* As2AuTi6 in P-62m, No. 189: PET-MAD-S 1.6 (machine-learned potential) energy of formation -0.67 eV per atom